Computed values

orthorhombic InN3ScY (Imm2, No. 44), (010)-oriented surface, 9.4 Å thick film by DFT-LDA => electron affinity (EA) 2.85 eV
BiSbTe3, freestanding sheet by DFT (PBE) => electron affinity (EA) 4.16 eV
beta-silicon nitride, (0001)-oriented surface, 7.3 Å thick film by DFT (PBE) => electron affinity (EA) 3.93 eV; vs expt.: Si3N4 (amorphous): electron affinity 2.1 eV
orthorhombic magnesium orthostannate (Pbam, No. 55), (100)-oriented surface, 5.2 Å thick film by PBEsol+D3 => electron affinity (EA) 4.47 eV
monoclinic Ge3SSeTe (Cm, No. 8), (010)-oriented surface, 8.0 Å thick film by DFT (PBE) => electron affinity (EA) 4.18 eV
orthorhombic-I hafnium oxide (Pbca, No. 61), (001)-oriented surface, 10.1 Å thick film by DFT (PBEsol) => electron affinity (EA) 3.88 eV; vs expt.: HfO2 (phase not stated): electron affinity 2.7 eV
orthorhombic ordered Zr0.5Ti0.5O2 (Pmn2_1, No. 31), (100)-oriented surface, 7.8 Å thick film by HSE06 hybrid DFT => electron affinity (EA) 2.95 eV
monoclinic ordered AgAl0.5Ga0.5AsI (C2, No. 5), (100)-oriented surface, 12.3 Å thick film by DFT (PBEsol) => electron affinity (EA) 4.12 eV
rhombohedral ordered AlP0.2As0.8 (R3m, No. 160), (11-20)-oriented surface, 8.0 Å thick film by HSEsol => electron affinity (EA) 4.10 eV
Cd3SSe2 (Imm2), (100) surface, 8.6 Å film by DFT (PBEsol) => electron affinity (EA) 4.39 eV
rock-salt RbF (Fm-3m), (001) surface, 11.5 Å film by DFT (PBE) => electron affinity (EA) 0.82 eV
monoclinic GeN2OSi (Cm, No. 8), (010)-oriented surface, 4.5 Å thick film by PBE+D3 => electron affinity (EA) 5.61 eV
cubic magnesium silicide (Fm-3m, No. 225), (110)-oriented surface, 4.5 Å thick film by r2SCAN+D3(BJ) => electron affinity (EA) 3.03 eV
MgCdZn3Se5 (R3m), (11-20) surface, 6.1 Å film by PBE+D3 => electron affinity (EA) 3.49 eV
rhombohedral ordered Ba0.5Ca0.5F2 (R-3m, No. 166), (11-20)-oriented surface, 4.1 Å thick film by PW91 => electron affinity (EA) 1.20 eV
orthorhombic ordered Si0.5Sn0.5 (Pmma, No. 51), (001)-oriented surface, H-capped slab of thickness 6.1 Å by r2SCAN meta-GGA => electron affinity (EA) 3.95 eV
β-Li2SO4 (P21/c), (100) surface, 8.1 Å film by DFT (PBEsol) => electron affinity (EA) 1.27 eV
greenockite (cadmium sulfide), (11-20)-oriented surface, 8.3 Å thick film by HSE06@PBE => electron affinity (EA) 3.98 eV; vs expt.: CdS (P63mc): electron affinity 4.5 eV (n-type)
w-indium nitride, (11-20)-oriented surface, 7.1 Å thick film by DFT-LDA => electron affinity (EA) 5.01 eV; vs expt.: InN (P63mc): electron affinity 5.8 eV (approximate value)
In3GaTe2Se2 (C2), (100) surface, 4.1 Å film by DFT (PBEsol) => electron affinity (EA) 4.05 eV
Si2CGe (P3m1), (11-20) surface, 3.4 Å film by DFT (PBE) => electron affinity (EA) 4.20 eV
Bi2Te2S (R-3m), sheet, 2 layers by PBE+D3(BJ) => electron affinity (EA) 4.52 eV
1T-tin diselenide, freestanding sheet, 1 ML by PBE+D3(BJ) => electron affinity (EA) 5.19 eV; vs expt.: SnSe2 (P-3m1): electron affinity 5.18 eV (n-type)
molybdite (molybdenum trioxide), freestanding sheet, 2 monolayers by optB88-vdW => electron affinity (EA) 6.98 eV; vs expt.: MoO3 (Pnma): electron affinity 6.4 eV